HfNb3 (P4/mmm) by r²SCAN -> unit cell dimension a 4.754 angstrom, c-axis lattice parameter 3.346 angstrom, crystallographic density Dx 10.04 g/cm³, mean nearest-neighbour (NN) spacing 2.907 angstrom
BeS (P4₂/mnm) by HSE06 -> ω_max(Γ) of the simulation cell 633.0 1/cm
AgBSiO₄ (I4̄) by PBEsol -> V/N 11.1 Å3/atom
YTaSbO (P4/nmm) by TM -> V/N 19.1 Å3/atom
Ba4Sb3AsO14 (C2/m) by SevenNet-l3i5 (machine-learned potential) -> enthalpy of formation -1.96 eV atom⁻¹
AsSeBr (P21/m) by vdW-DF3-opt2 -> modulus of rigidity (Hill average) 11.61 GPa, Young's modulus E in the Hill approximation 29.95 GPa, polycrystalline Poisson's ratio ν (Hill average) 0.290
Cu₂PtNiAl₂ (P4mm) by PET-OMat-S (machine-learned potential) -> enthalpy of formation -0.30 eV atom⁻¹
BaNbP2O8 (C2/m) by PBEsol (remark: doubtful: a missing or small moment may come from starting with too little spin, or none) -> D(E) averaged from about 0.4 eV below to about 0.4 eV above EF 0.513 states/eV per atom
BaZn₃Si (R3m) by LDA -> V/N 21.2 Å3/atom
CsAuZrF₆ (C2) by PBEsol (remark: without LO-TO splitting) -> highest optical phonon frequency at Γ 568 1/cm
CaGaAlS₄ (Cmcm) by LDA (remark: doubtful) -> mh* (harmonic average over directions) 1.342 m_e
cubic HgTe (F4̄3m) by TPSS -> calculated bandgap energy 0.00 eV; vs measured: band gap 0.0 eV (300 K)
RbAgTl₂BrCl₃ (Pm) by r²SCAN -> crystallographic density Dx 4.972 g/cm³, mean nearest-neighbour (NN) spacing 2.830 angstrom, unit cell dimension a 7.033 angstrom, lattice constant b 4.637 angstrom, c-axis lattice parameter 8.626 angstrom, β (conventional cell) 110.6 degrees
Zr4V4Al3Ga (Amm2) by PET-OMAD-S (machine-learned potential) -> V/N 17.2 Å3/atom
SnSi8C (R3m) by HSE06 -> enthalpy of formation 0.32 eV atom⁻¹
LaPdZnGe₂ (I4̄m2) by PBEsol -> D(E) averaged from about 0.2 eV below to about 0.2 eV above EF 0.249 states/eV per atom, modulus of rigidity (Hill average) 47.21 GPa, Young's modulus E in the Hill approximation 123.1 GPa, elastic tensor component C11 171.8 GPa, elastic tensor component C12 56.99 GPa, elastic tensor component C13 78.92 GPa